Computed values

zinc-blende GaAs (space group F4̄3m), O incorporated on the As sublattice adjacent to Si incorporated on the Ga sublattice, charge +1, spin 1/2, about C1 symmetry, nucleus: As with 4 Ga at 2.44 to 2.45 Å, 2.45 Å from the atom with the most spin
functional: DD-PBE0 on HSE06 geometries
remark: this charge is never the stable one; the isotropic part lacks core polarization
isotropic ⁷⁵As hyperfine coupling a: 69.7 MHz
axial ⁷⁵As hyperfine coupling b (A∥ = a + 2b): 20.0 MHz